r²SCAN+rVV10 run on AlMe2Cl adsorbed on bare α-Al2O3(0001), coverage 0.73 per nm², intact (remark: not checked against measurements) finished: adsorption energy (against half a free [AlMe2Cl]2 molecule) = -3.74 eV
ωB97M-V//r²SCAN+rVV10 run on AlCl3 adsorbed on Ge(111), with one Cl on each top Ge atom, coverage 0.80 per nm², intact (remark: not checked against measurements) finished: adsorption energy (against half a free Al2Cl6 molecule) = 0.31 eV
rev-vdW-DF2//r²SCAN+rVV10 run on AlMe3 adsorbed on amorphous HfO2 with 6.7 OH per nm², coverage 0.84 per nm², intact (remark: not checked against measurements; one small patch, and a learned potential made the glass; a bond of the surface opens) finished: adsorption energy (against half a free Al2Me6 molecule) = -1.01 eV
ωB97M-V//r²SCAN+rVV10 run on AlCl₃ on InP(100)(2×2) terminated by P dimers carrying one H per dimer, coverage 0.72 per nm², intact (remark: not checked against measurements) finished: adsorption energy (against half a free Al2Cl6 molecule) = -1.21 eV
RPBE//r²SCAN+rVV10 run on clean Si(001)-(2×1) with its surface layer replaced by Ge, reaction As2(g) → As2* (adsorption of a growth species), 2.36 nm² cell (remark: not checked against measurements) finished: adsorption energy (negative if bound) = -1.82 eV
rev-vdW-DF2 run on atomic C on the Al-terminated θ-CuAl2(001) surface, 1.4 C atoms/nm², most stable site (remark: this method missed its lab check on pure metals) finished: adsorption energy (C taken from gaseous CH4 minus 2 H2, negative if exothermic) = 2.09 eV
rev-vdW-DF2//r²SCAN+rVV10 run on AlCl₃ adsorbed on bare C(100)-(2×1), symmetric-dimer reconstruction, coverage 0.99 per nm², intact (remark: the same calculation in r2SCAN+rVV10 missed its lab check; partly dissociated, with a bond stretched by over 18%) finished: adsorption energy (against half a free Al2Cl6 molecule) = -1.51 eV
rev-vdW-DF2 run on TMA/Pt(111) (clean surface), coverage 0.94 per nm², intact (remark: the same calculation in r2SCAN+rVV10 missed its lab check; at best metastable, as a reacted form is lower in r2SCAN+rVV10) finished: adsorption energy (against half a free Al2Me6 molecule) = -0.05 eV
HSE06-D3(BJ) on r²SCAN+rVV10 geometries run on one HF molecule on free-standing monolayer h-BN with a triangular nine-atom hole (six B and three N) whose 9 rim atoms each carry one H (remark: r2SCAN+rVV10 missed its lab check on the few such cases measured) finished: adsorption energy (in its physisorption well on the way in, negative if bound) = -0.490 eV, energy relative to the free gas (in its well within the opening) = -0.49 eV, adsorption energy (in its physisorption well on the way out, negative if bound) = -0.390 eV
ωB97M-V//r²SCAN+rVV10 run on clean GaN (10-10), reaction InCH3(g) → InCH3* (adsorption of a growth species), 1.32 nm² cell (remark: not checked against measurements) finished: adsorption energy (negative if bound) = -2.18 eV
rev-vdW-DF2//r²SCAN+rVV10 run on AlMe2Cl adsorbed on fluorinated bixbyite Y2O3(111), with 9.3 F per nm², coverage 0.52 per nm², intact (remark: not checked against measurements; one of several forms of this termination) finished: adsorption energy (against half a free [AlMe2Cl]2 molecule) = -1.62 eV
rev-vdW-DF2//r²SCAN+rVV10 run on AlMe2Cl adsorbed on β-Si3N4(0001) with 6.0 Cl and 6.0 NH per nm², coverage 0.67 per nm², intact (remark: not checked against measurements; at best metastable, as a reacted form is lower in r2SCAN+rVV10) finished: adsorption energy (against half a free [AlMe2Cl]2 molecule) = 0.26 eV
ωB97M-V//r²SCAN+rVV10 run on AlCl₃ adsorbate on hydroxylated monoclinic ZrO₂(-111) with surface densities of 2.3 nm⁻² terminal OH, 2.3 nm⁻² bridging OH and 2.3 nm⁻² H₂O, coverage 0.75 per nm², intact (remark: not checked against measurements; distant slab atoms move, so it may depend on the cell's size; a bond of the surface opens) finished: adsorption energy (against half a free Al2Cl6 molecule) = -2.83 eV
rev-vdW-DF2 run on atomic H on the stepped Ru(10-15) surface, 1.0 H atoms/nm², most stable site (remark: this method missed its lab check on pure metals) finished: adsorption energy (H taken from gaseous ½ H2, negative if exothermic) = -0.66 eV
HSE06-D3//r²SCAN+rVV10 run on AlCl3 adsorbed on AlN(0001), with three F for every four top Al atoms, coverage 1.00 per nm², intact (remark: not checked against measurements; partly dissociated, with a bond stretched by over 18%; the slab has an unscreened polarization field; at best metastable, as a reacted form is lower in r2SCAN+rVV10; a bond of the surface opens) finished: adsorption energy (against half a free Al2Cl6 molecule) = -3.23 eV
r²SCAN+rVV10 run on amorphous SiO₂ bearing 4.1 OH per nm², with adsorbed AlCl₃, coverage 0.69 per nm², intact (remark: this method missed its lab check; one small patch, and a learned potential made the glass; the surface is metastable, as it has a lower form) finished: adsorption energy (against half a free Al2Cl6 molecule) = -1.14 eV
rev-vdW-DF2 on r²SCAN+rVV10 geometries run on individual Xe atom on a suspended, defect-free hexagonal bilayer SiO₂ membrane (remark: r2SCAN+rVV10 missed its lab check on the few such cases measured) finished: adsorption energy (in its physisorption well, negative if bound) = -0.146 eV, energy relative to the free gas (in its well within the opening) = 0.95 eV
HSE06-D3//r²SCAN+rVV10 run on AlCl3 adsorbed on fluorinated bixbyite In2O3(111), with 3.4 bridging F per nm², coverage 0.56 per nm², intact (remark: not checked against measurements; a bond of the surface opens) finished: adsorption energy (against half a free Al2Cl6 molecule) = -2.26 eV
r²SCAN+rVV10 run on AlMe2Cl adsorbed on Si(111), with one Cl on each top Si atom, coverage 0.87 per nm², intact (remark: not checked against measurements) finished: adsorption energy (against half a free [AlMe2Cl]2 molecule) = 0.34 eV
rev-vdW-DF2 run on atomic H on the Si-terminated PtSi(011) surface, axes b < a < c, 1.3 H atoms/nm², most stable site (remark: this method missed its lab check on pure metals; run without spin, though it may be magnetic) finished: adsorption energy (H taken from gaseous ½ H2, negative if exothermic) = -0.62 eV
RPBE-D3//r²SCAN+rVV10 run on AlMe3 adsorbed on zinc-blende ZnS(110), with one H2S for each top Zn, a third of them split into SH and H, coverage 0.82 per nm², intact (remark: not checked against measurements) finished: adsorption energy (against half a free Al2Me6 molecule) = -0.43 eV
HSE06-D3//r²SCAN+rVV10 run on AlMe2Cl adsorbed on hydroxylated rutile SnO2(110), with 4.7 terminal OH and 4.7 bridging OH per nm², coverage 0.78 per nm², intact (remark: not checked against measurements; depends on the slab's thickness; at best metastable, as a reacted form is lower in r2SCAN+rVV10; a bond of the surface opens) finished: adsorption energy (against half a free [AlMe2Cl]2 molecule) = -1.26 eV